Compound, System, Method, Magnetization integrated over the atomic spheres of the AlF at 206.67 fs [Bohr magnetons], Magnetization integrated over the atomic spheres of the AlF at 321.09 fs [Bohr magnetons], Magnetization integrated over the atomic spheres of the AlF at 422.43 fs [Bohr magnetons], Magnetization integrated over the atomic spheres of the AlF at 474.73 fs [Bohr magnetons], Magnetization integrated over the atomic spheres of the AlF at 517.23 fs [Bohr magnetons], Magnetization integrated over the atomic spheres of the AlF at 559.73 fs [Bohr magnetons]
initially adsorbate-free Al(110) slab with F added at an areal density of 8.9 nm⁻², "recoil ejection of AlF from the surface, AlF incl. shared ligands, outward surface-normal recoil of 6.032 eV (one trajectory), 7 Al-Al and 1 F-Al surface bonds, Al 4.31 Å below the top atom, 0.90 nm² cell, 0 K", r2SCAN molecular dynamics, 0.00, 0.00, 0.00, 0.00, 0.00, 0.00